First-principles data

[PBE] MnFeNi₆ [No. 123]: formation energy per atom = -0.1 eV per atom
[r2SCAN+D3(BJ)] InTaSe₄ [No. 187]: formation energy per atom = -0.5 eV per atom
[WC] Ti₂TaMoSi₄ [No. 25] (remark: doubtful: it includes the strain energy of another functional's geometry): formation energy per atom = -0.4 eV per atom
[MS2] Fe2Ni3Zn [P4/mmm] (remark: doubtful: it includes the strain energy of another functional's geometry): formation energy per atom = -0.1 eV per atom
[LDA] PbSiGe2 [P3m1]: formation energy per atom = 0.2 eV per atom
[LDA] Cd₂CuO₂Cl₂ [No. 139]: formation energy per atom = -1.0 eV per atom
[SevenNet-0 (machine-learned potential)] MnNiAl₄ [No. 139]: formation energy per atom = -0.4 eV per atom
[SevenNet-l3i5 (machine-learned potential)] CdSn2Te3 [P-3m1]: formation energy per atom = -0.3 eV per atom
[PBE] Cs₂PbMgBr₆ [No. 123] (remark: doubtful: it includes the strain energy of another functional's geometry): formation energy per atom = -1.7 eV per atom
[PBE] BaFe₂PBi [No. 107] (remark: doubtful: it includes the strain energy of another functional's geometry): formation energy per atom = -0.3 eV per atom
[PBE+U] RbCuVO₄ [No. 159]: formation energy per atom = -1.9 eV per atom
[r2SCAN+rVV10] Ag₂GeS₃ [No. 9] (remark: doubtful: it includes the strain energy of another functional's geometry): formation energy per atom = -0.3 eV per atom [experiment: Ag2GeS3 (Cmc21): formation enthalpy -198 kJ/mol (298 K, EMF)]
[MACE-MPA-0 (machine-learned potential)] KMgYN₂ [No. 115]: formation energy per atom = -0.6 eV per atom
[PET-OMat-S (machine-learned potential)] Ti₂CoCu [No. 6]: formation energy per atom = -0.2 eV per atom
[PBEsol] In₂GaSb₃ [No. 164]: formation energy per atom = 0.0 eV per atom
[LDA] ordered Sn₀.₅Ge₀.₅STe [No. 6]: formation energy per atom = -0.2 eV per atom
[PBE] Ni₃Sb [No. 194]: formation energy per atom = -0.1 eV per atom [experiment: Ni3Sb (δ, Pmmn): formation enthalpy -75.3 kJ/mol]
[PET-OMat-S (machine-learned potential)] NiCuAl₃ [No. 107]: formation energy per atom = -0.3 eV per atom
[PBE] Hf₂Au₃Al₃ [No. 38] (remark: doubtful: it includes the strain energy of another functional's geometry): formation energy per atom = -0.5 eV per atom
[PBEsol] PbCd₂Te₃ [No. 156]: formation energy per atom = -0.3 eV per atom
[r2SCAN+rVV10] ordered GaTe₀.₅Se₀.₅ [No. 187] (remark: doubtful: it includes the strain energy of another functional's geometry): formation energy per atom = -0.5 eV per atom
[PBE] FeCo [R-3m]: formation energy per atom = 0.1 eV per atom
[PET-OMat-S (machine-learned potential)] Sc5Al2N7 [R-3m]: formation energy per atom = -1.7 eV per atom
[SevenNet-0 (machine-learned potential)] quartz-type boron phosphate: formation energy per atom = -2.3 eV per atom